DFT results

crystal  symmetry  method  result
2H-CrS2  -  r²SCAN+rVV10  magnitude of the S quadrupole coupling constant 10.4 MHz; highest pure quadrupole resonance frequency of sulfur 5.19 MHz
Ba2InSn7  P-4m2  DFT-r2SCAN  magnitude of the In quadrupole coupling constant 98.0 MHz; highest pure quadrupole resonance frequency of indium 16.3 MHz
At5ClZr2  Amm2  r²SCAN+rVV10  magnitude of the Cl quadrupole coupling constant 7.70 MHz; highest pure quadrupole resonance frequency of chlorine 3.91 MHz
BiCl5Zn  C2/c  r²SCAN+rVV10  magnitude of the Zn quadrupole coupling constant 6.18 MHz; highest pure quadrupole resonance frequency of zinc 1.81 MHz
ClCuTe2  P21/c  r²SCAN+rVV10  magnitude of the Cl quadrupole coupling constant 12.0 MHz; highest pure quadrupole resonance frequency of chlorine 6.84 MHz
B2Co5GeMn2  P4/mbm  DFT-r2SCAN  magnitude of the Ge quadrupole coupling constant 25.8 MHz; highest pure quadrupole resonance frequency of germanium 4.29 MHz; electric field gradient (EFG) Vzz at boron nuclei -0.32 ×10²¹ V/m²; B-site field-gradient asymmetry parameter 0.56; magnitude of the B quadrupole coupling constant 0.312 MHz; highest pure quadrupole resonance frequency of boron 0.164 MHz
BaInLiSb2  I-4m2  r²SCAN+rVV10  magnitude of the Ba quadrupole coupling constant 8.43 MHz; highest pure quadrupole resonance frequency of barium 4.22 MHz; electric field gradient (EFG) Vzz at indium nuclei 1.67 ×10²¹ V/m²; In-site field-gradient asymmetry parameter 0.00; magnitude of the In quadrupole coupling constant 31.3 MHz; highest pure quadrupole resonance frequency of indium 5.21 MHz
Ga2K3Sb2  Immm  r²SCAN+rVV10  magnitude of the Sb quadrupole coupling constant 202 MHz; highest pure quadrupole resonance frequency of antimony 57.9 MHz
AlIO6Sr  P-31c  DFT-r2SCAN  magnitude of the Al quadrupole coupling constant 1.58 MHz; highest pure quadrupole resonance frequency of aluminum 0.474 MHz; electric field gradient (EFG) Vzz at iodine nuclei 1.29 ×10²¹ V/m²; I-site field-gradient asymmetry parameter 0.00; magnitude of the I quadrupole coupling constant 21.5 MHz; highest pure quadrupole resonance frequency of iodine 6.45 MHz
CaCoF6K2  P2/m  r²SCAN+U  magnitude of the Co quadrupole coupling constant 95.6 MHz; highest pure quadrupole resonance frequency of cobalt 20.4 MHz
Cs2Ge3O9Zr  P63/m  DFT-r2SCAN  magnitude of the Zr quadrupole coupling constant 12.6 MHz; highest pure quadrupole resonance frequency of zirconium 3.77 MHz; electric field gradient (EFG) Vzz at germanium nuclei -8.53 ×10²¹ V/m²; Ge-site field-gradient asymmetry parameter 0.98; magnitude of the Ge quadrupole coupling constant 40.4 MHz; highest pure quadrupole resonance frequency of germanium 6.18 MHz
BaCuSb  I41md  r²SCAN+rVV10  magnitude of the Cu quadrupole coupling constant 49.7 MHz; highest pure quadrupole resonance frequency of copper 24.8 MHz; electric field gradient (EFG) Vzz at antimony nuclei -16.2 ×10²¹ V/m²; Sb-site field-gradient asymmetry parameter 0.10; magnitude of the Sb quadrupole coupling constant 212 MHz; highest pure quadrupole resonance frequency of antimony 63.6 MHz
Ba2Co3N2  Cmce  DFT-r2SCAN  magnitude of the N quadrupole coupling constant 1.16 MHz; highest pure quadrupole resonance frequency of nitrogen 1.04 MHz
Na2TiOS2  P21/c  DFT-r2SCAN  magnitude of the O quadrupole coupling constant 0.491 MHz; highest pure quadrupole resonance frequency of oxygen 0.131 MHz
C18H10F4I2OS  P-1  r²SCAN+rVV10  magnitude of the S quadrupole coupling constant 32.4 MHz; highest pure quadrupole resonance frequency of sulfur 16.4 MHz
Mo6S8Sr  R-3  DFT-r2SCAN  magnitude of the Mo quadrupole coupling constant 1.34 MHz; highest pure quadrupole resonance frequency of molybdenum 0.380 MHz
La3MgPt2AuIn2  Amm2  DFT-r2SCAN  magnitude of the In quadrupole coupling constant 78.0 MHz; highest pure quadrupole resonance frequency of indium 13.0 MHz
AlV  Pmma  DFT-r2SCAN  magnitude of the Al quadrupole coupling constant 4.42 MHz; highest pure quadrupole resonance frequency of aluminum 1.27 MHz
AsBaBiO5  P-1  DFT-r2SCAN  magnitude of the Bi quadrupole coupling constant 841 MHz; highest pure quadrupole resonance frequency of bismuth 138 MHz; electric field gradient (EFG) Vzz at arsenic nuclei -3.94 ×10²¹ V/m²; As-site field-gradient asymmetry parameter 0.93; magnitude of the As quadrupole coupling constant 29.6 MHz; highest pure quadrupole resonance frequency of arsenic 16.8 MHz
C14H15N3OS  P21  r²SCAN+rVV10  magnitude of the S quadrupole coupling constant 26.6 MHz; highest pure quadrupole resonance frequency of sulfur 13.8 MHz
Na3Ga3GeO8  R-3m  DFT-r2SCAN  magnitude of the Ga quadrupole coupling constant 14.2 MHz; highest pure quadrupole resonance frequency of gallium 7.15 MHz; electric field gradient (EFG) Vzz at germanium nuclei 2.48 ×10²¹ V/m²; Ge-site field-gradient asymmetry parameter 0.00; magnitude of the Ge quadrupole coupling constant 11.8 MHz; highest pure quadrupole resonance frequency of germanium 1.96 MHz
C4H16In2N2S7Sb2  C2/c  r²SCAN+rVV10  magnitude of the In quadrupole coupling constant 71.9 MHz; highest pure quadrupole resonance frequency of indium 11.0 MHz; electric field gradient (EFG) Vzz at antimony nuclei -26.1 ×10²¹ V/m²; Sb-site field-gradient asymmetry parameter 0.04; magnitude of the Sb quadrupole coupling constant 342 MHz; highest pure quadrupole resonance frequency of antimony 103 MHz
Ce2HN2  P-3m1  DFT-r2SCAN  magnitude of the H quadrupole coupling constant 0.0032 MHz; highest pure quadrupole resonance frequency of hydrogen 0.0024 MHz
Br3CsNi  P63/mmc  r²SCAN+U+rVV10  magnitude of the Ni quadrupole coupling constant 0.999 MHz; highest pure quadrupole resonance frequency of nickel 0.499 MHz; electric field gradient (EFG) Vzz at bromine nuclei -18.0 ×10²¹ V/m²; Br-site field-gradient asymmetry parameter 0.51; magnitude of the Br quadrupole coupling constant 134 MHz; highest pure quadrupole resonance frequency of bromine 70.1 MHz